Task: estimate the r2SCAN meta-GGA result for CaHgSi [Cmcm].
Answer: DOS at the Fermi level 0.32 per eV per atom

Q: What does r2SCAN meta-GGA give for BaPtGe2 [Cmcm]?
A: The DOS at the Fermi level is 0.52 per eV per atom.

Q: What does r2SCAN meta-GGA give for MnCoAs [P-62m]?
A: The DOS at the Fermi level is 0.47 per eV per atom.

Task: estimate the r2SCAN meta-GGA result for Y$_2$Nb$_4$In$_3$C$_3$ [C2/c].
Answer: DOS at the Fermi level 0.44 per eV per atom

Q: What does r2SCAN meta-GGA give for Ag$_2$Pd$_2$RhO$_6$ [C2/m]?
A: The DOS at the Fermi level is 0.41 per eV per atom.

Q: What does r2SCAN meta-GGA give for Ni$_2$Rh$_4$IrPt [P4/mmm]?
A: The DOS at the Fermi level is 1.21 per eV per atom.

Task: estimate the r2SCAN meta-GGA result for Hf [P63/mmc].
Answer: DOS at the Fermi level 1.16 per eV per atom

Q: What does r2SCAN meta-GGA give for YCo$_2$B$_6$ [Immm]?
A: The DOS at the Fermi level is 0.26 per eV per atom.

Q: What does r2SCAN meta-GGA give for AuCu3-type PuPd$_3$?
A: The DOS at the Fermi level is 0.79 per eV per atom.

Task: estimate the r2SCAN meta-GGA result for Pd3Ag4Au [Immm].
Answer: DOS at the Fermi level 0.30 per eV per atom

Task: estimate the r²SCAN+rVV10 result for Co$_2$TaTe$_6$ [C2/m].
Answer: DOS at the Fermi level 0.22 per eV per atom

Q: What does r2SCAN meta-GGA give for Sr$_3$CaPd [C2/m]?
A: The DOS at the Fermi level is 0.62 per eV per atom.

Q: What does r2SCAN meta-GGA give for VBeH [Cmcm]?
A: The DOS at the Fermi level is 0.11 per eV per atom.

Q: What does r2SCAN meta-GGA give for HoOs2 [P63/mmc]?
A: The DOS at the Fermi level is 1.01 per eV per atom.

Q: What does r2SCAN meta-GGA give for Mn6Co5Rh [Immm]?
A: The DOS at the Fermi level is 0.77 per eV per atom.

Q: What does r2SCAN meta-GGA give for HfPdCuAl [P-6m2]?
A: The DOS at the Fermi level is 0.53 per eV per atom.

Task: estimate the r2SCAN meta-GGA result for Ru$_4$RhGa$_5$ [P4/mmm].
Answer: DOS at the Fermi level 0.70 per eV per atom

Q: What does r2SCAN meta-GGA give for NbVCrRu [P4mm]?
A: The DOS at the Fermi level is 0.55 per eV per atom.

Q: What does r2SCAN meta-GGA give for ScMn3Pt12 [P4/mmm]?
A: The DOS at the Fermi level is 0.75 per eV per atom.

Task: estimate the r2SCAN meta-GGA result for Sr$_8$MgPd$_2$ [C2/m].
Answer: DOS at the Fermi level 0.87 per eV per atom

Q: What does r2SCAN meta-GGA give for ScNiAs$_2$ [I4/mmm]?
A: The DOS at the Fermi level is 0.51 per eV per atom.

Q: What does r2SCAN meta-GGA give for Ce$_5$ON$_4$ [Immm]?
A: The DOS at the Fermi level is 0.65 per eV per atom.

Task: estimate the r2SCAN meta-GGA result for YSc$_2$Se$_4$ [P2/m].
Answer: DOS at the Fermi level 0.30 per eV per atom

Task: estimate the r2SCAN meta-GGA result for ScB$_4$ [P4/mbm].
Answer: DOS at the Fermi level 0.11 per eV per atom